formula, symmetry, method, optimally tuned α_SR [%], spread of the WF selected for tuning [Å²]
LiCuIn2Te4, No. 82, an optimally tuned hybrid (PBE-based), 32.5, 3.11
layered antiperovskite Li7O2Br3, No. 139, an optimally tuned hybrid (PBE-based), 32.8, 1.00
As2Te2Se, R-3m, an optimally tuned hybrid (PBE-based), 15.8, 5.02
chalcopyrite CdSnP2, No. 122, an optimally tuned hybrid (PBE-based), 20.2, 3.86
Mg(IO3)2, No. 4, an optimally tuned hybrid (PBE-based), 27.7, 2.27
Zn2SnSiN4, No. 7, an optimally tuned hybrid (PBE-based), 22.4, 1.45
Hg2ZnS3, No. 36, an optimally tuned hybrid (PBE-based), 24.9, 2.28
Sr2CdP2, No. 36, an optimally tuned hybrid (PBE-based), 22.5, 3.36